Simulation summary

[r²SCAN] AlSc [Pm-3m], dissolved Ag, chemical potentials bounded by the elemental phases or spontaneous vacancy formation, competing compounds not considered (remark: this method missed its lab check; this route is in doubt): Q (V_Sc mechanism, equilibrium, Sc-rich, from the most stable site) = 4.32 eV, equilibrium E_a for Al-vacancy-assisted diffusion from the ground-state site, Sc-rich = 3.18 eV, equilibrium E_a for Sc-vacancy-assisted diffusion from the ground-state site, Al-rich = 1.79 eV, Q (V_Al mechanism, equilibrium, Al-rich, from the most stable site) = 4.59 eV